{"formula": "RuAg2O2F4", "sg": "C2/m", "xc": "PBEsol", "calculated band gap [eV]": 0.6}